According to transition-state theory on rev-vdW-DF2//r2SCAN+rVV10 (no better than guessing on published processes), the initial uptake of MoCl5 after the inhibitor pyridine (100 Pa; a layer with a one-molecule gap in each cell wherever it stays) on bare Mo(110) versus methylated amorphous SiO2 (a model of SiOCH), with 2.8 Si-CH3 and 1.4 OH per nm² (precursor at 10 Pa) (remark: this method missed its lab check on sticking probabilities; first steps on ideal surfaces, not a film's selectivity; one patch of a glass that a learned potential made; the limits are for a further step that takes 1 s or no time; the slab may have a lower form; this approach missed its lab check on selectivity; uptake on Mo(110) may be too high) has a lower limit of the common logarithm of the Mo(110)-to-SiOCH uptake-rate ratio at 550 °C of 1.4 and an upper limit of the log10 uptake-rate ratio Mo(110)/SiOCH at 550 °C of 4.4.